| crystal | space group | method | remark | E$_{mix}$ (ref. Sr$_{4}$Sb$_{2}$O and Pb$_{4}$Sb$_{2}$O, both I4mm) [meV per atom] |
|---|---|---|---|---|
| Sr$_{2}$Pb$_{2}$Sb$_{2}$O | I4mm, no. 107 | LAK | doubtful: it includes the strain energy of another functional's geometry | -53.14 |